Simulation summary

With HSE06, we obtain for ZrRh intermetallic (#62) (using the ZrAl cell parameters) a calculated bandgap of 0.0 eV. Measurements on unstrained ZrRh (phase not stated) find a band gap of 0 eV (a metal, no gap).
With r2SCAN+D3(BJ)-ATM, we obtain for 10H-ZnS a calculated bandgap of 2.8 eV. As measured, ZnS (phase not stated) has a band gap of 3.68 eV (bulk, approximate value).
Calculations on the copper indium gallium sulfide Cu2InGaS4 (#121) with r2SCAN yield a calculated bandgap of 0.6 eV.
With r2SCAN, we obtain for HfCuGa (P-6m2) (on the lattice of HfAuGa) a calculated bandgap of 0.0 eV.
Calculations on the platinum telluride Pt2Te (#194) (uniaxial strain ε = +1.5% along [1-100]) with HSE06 yield a calculated bandgap of 0.0 eV.
Calculations on the strontium scandium titanium oxide SrSc2TiO6 (#164) (using the SrSc2HfO6 cell parameters) with DD-r2SCANH yield a calculated bandgap of 3.7 eV.
Calculations on the potassium rubidium sulfide KRbS (#131) with r2SCAN yield a calculated bandgap of 2.4 eV.
Calculations on cuprite (Cu2O) (uniaxial strain ε = +3% along [110]) with HSE06 yield a calculated bandgap of 2.0 eV. When unstrained Cu2O (Pn-3m) is measured, the band gap is 2.17 eV (0 K, direct).